First-principles data

Task: estimate the r2SCAN result for AcRu2U (space group R-3m, No. 166).
Answer: plasma frequency 2.68 eV, rms Fermi velocity 3.24 ×10⁵ m/s, resistivity times mean free path 24.1 ×10⁻¹⁶ Ω m², lowest plasma frequency 1.90 eV, highest plasma frequency 2.99 eV and resistivity times mean free path along best axis 19.7 ×10⁻¹⁶ Ω m²

Q: What does r²SCAN+U give for F4FeSn (space group P-1, No. 2)?
A: The elastic constant (C24) is 8.7 GPa, the elastic constant (C25) is 10.3 GPa, the elastic constant (C26) is 0.8 GPa, the elastic constant (C34) is 6.9 GPa, the elastic constant (C35) is 16.1 GPa and the elastic constant (C36) is -2.5 GPa.

Task: estimate the r²SCAN+rVV10 result for Mg3ZnBr8 (space group R-3m).
Answer: energy above hull 14 meV/atom, cohesive energy 3.10 eV/atom and density 4.11 g/cm³

Task: estimate the r2SCAN result for Ru5Sc4Ta (space group P4/mmm, No. 123).
Answer: shear modulus 77.2 GPa, Young's modulus 202 GPa, Poisson ratio 0.31, density 8.90 g/cm³, hydrostatic bulk modulus 172 GPa and universal anisotropy index 0.46